Calculated properties

LDA on r²SCAN+rVV10 geometries run on vacuum-separated HfO2 (010) slab containing 6 cation planes and constructed from the non-centrosymmetric orthorhombic structure (space group Pca2_1), polar axis c, 2×1 cell, bare, 2 Y for Hf and 1 O vacancy per 53 Å² cell, dopants in the middle layers (remark: not checked against measurements; includes the doped film's leaving its phase) finished: solution energy with chemical potentials set by bixbyite-type Y2O3 and m-HfO2 = -0.519 eV per Y